rev-vdW-DF2 gives the CH3C(C)C(CH)(CH3)O adsorbate on Ru(0001) a net Bader charge on the adsorbate of -1.29 e, a work function change on adsorption (one adsorbate per 1.02 nm²) of -0.69 eV and a highest harmonic wavenumber of the adsorbate of 3025 cm-1.